Calculated properties

At the r²SCAN level, the neutral Pd_S defect in Pd6S [No. 163] (Pd-rich case, periodic cell with 42 atoms) shows an energy of formation of 2.99 eV.

According to r²SCAN, the neutral P_Sb defect (next to 3 Al and 1 Ga) in GaAl2PSb2 [No. 156] (54 atoms per supercell, pure elements as reference) has an energy of formation of -0.78 eV.

According to LDA, the neutral Zr_Sn defect (site 2 of 2) in Hf2ZrSn2S10 [No. 8] (30 atoms per supercell, pure elements as reference) (remark: doubtful: it includes the strain energy of another functional's geometry) has an energy of formation of -3.66 eV.

According to HSE06, a neutral N interstitial in Ti6CN [P-31c] (48-atom cell, from the pure elements) (remark: doubtful: it includes the strain energy of another functional's geometry) has an energy of formation of -3.88 eV.

According to rev-vdW-DF2, the neutral V_Te defect (site 2 of 2) in Rh2Te [No. 157] (Rh-rich case, periodic cell with 27 atoms) (remark: doubtful: it includes the strain energy of another functional's geometry) has an energy of formation of 0.81 eV.

At the r2SCAN+rVV10 level, the neutral S_Ge defect in AgRhGeS4 [No. 74] (28 atoms per supercell, pure elements as reference) shows an energy of formation of 2.81 eV.

According to HSE06, a neutral Rh vacancy (site 1 of 2) in Y4Rh3Au [P4/mmm] (32-atom cell, from the pure elements) (remark: doubtful: it includes the strain energy of another functional's geometry) has an energy of formation of 2.19 eV.

According to r2SCAN+rVV10, the neutral V_Zn defect in NiZn2Al6 [No. 157] (27 atoms per supercell, pure elements as reference) has an energy of formation of 1.12 eV.

At the HSE06 level, the neutral Ga_Zn defect in Sc3ZnGa2 [No. 123] (24 atoms per supercell, pure elements as reference) (remark: doubtful: it includes the strain energy of another functional's geometry) shows an energy of formation of -0.48 eV.

At the mBEEF level, the neutral V_Si defect (site 3 of 4) in Si7C3 [No. 119] (C-rich case, periodic cell with 50 atoms) (remark: doubtful: it includes the strain energy of another functional's geometry) shows an energy of formation of -2.61 eV.

At the MACE-MPA-0 (machine-learned potential) level, the neutral V_Nb defect in LiAg2NbSe4 [No. 111] (32 atoms per supercell, pure elements as reference) shows an energy of formation of 5.29 eV.

According to r2SCAN+SOC, a neutral Nb interstitial in Nb5Ga2Sb [I4/mcm] (32-atom cell, from the pure elements) (remark: doubtful: it includes the strain energy of another functional's geometry) has an energy of formation of 4.96 eV.